trigonal Al₂Ca₂Se₃Te₂ in P3̄m1, #164 by rev-vdW-DF2 → formation energy from the elements -1.24 eV/atom